Simulation summary

PET-MAD-S 1.6 (machine-learned potential) predicts that Hg₆SeTe₅ (space group #8) has a cell volume per atom of 34.6 Å³ per atom.
DFT-PBEsol gives Ru7Rh (space group Amm2) a cell volume per atom of 13.3 Å³ per atom.
SevenNet-0 (machine-learned potential) predicts that CuMgPCl (space group #25) (+0.75% [100] uniaxial strain) has a cell volume per atom of 21.2 Å³ per atom.
WC gives ordered ZrGe₀.₅Si₁.₅ (space group #12) a calculated energy band gap of 0.00 eV.
DFT-PBE predicts that ZrNiSn (space group F-43m) (on the lattice of ZrPtSn) has an isotropic shear modulus μ (Hill approximation) of 48.50 GPa, an aggregate Young's modulus Y (VRH) of 116.4 GPa, a second-order elastic constant C11 of 136.8 GPa, a second-order elastic constant C12 of 28.61 GPa and a second-order elastic constant C44 of 45.08 GPa. When unstrained ZrNiSn (half-Heusler, F-43m) is measured, the shear modulus is 85 GPa (isotropic polycrystal, printed as c44, RUS) and the Young's modulus is 241.1 GPa (polycrystal, nanoindentation).
DFT-PBE gives VNb₂Ti₃N₆ (space group #38) an enthalpy of formation of -1.33 eV atom⁻¹.
DFT (LDA) predicts that ZrO2 (space group Pca21) (-1.5% biaxial strain in the (001) plane) has a calculated energy band gap of 3.80 eV. In experiments on unstrained ZrO2 (phase not stated), the band gap is 5.8 eV.
optB88-vdW predicts that ordered SnSe₀.₇₅S₀.₂₅ (space group #221) (in the unit cell of Pb₄Se₃S) has a longitudinal wave speed cL in a polycrystal of 3.791 km s⁻¹, a speed of sound (shear waves, polycrystal) of 2.240 km s⁻¹ and a Debye temperature from elastic constants of 238.2 K.
DFT-PBE gives TiZn₂SiO₆ (space group #123) an enthalpy of formation of -1.76 eV atom⁻¹.
DFT-PBE gives K2TaNbO6 (space group P4/mmm) a cell volume per atom of 13.1 Å³ per atom.
rSCAN gives Zn₃CdMg₂O₆ (space group #156) (under biaxial strain of +2% in the (112̄0) plane) an average electron effective mass of 0.25 m₀.
revPBE gives NiCo₆Fe₇ (space group #10) (under biaxial strain of +1% in the (001) plane, other dimensions fixed) an electronic density of states near the Fermi level (within about 0.4 eV) of 0.750 states/eV per atom, a spin polarization near the Fermi level of -61.92 % and a max. atomic spin moment ms of 2.823 Bohr magnetons.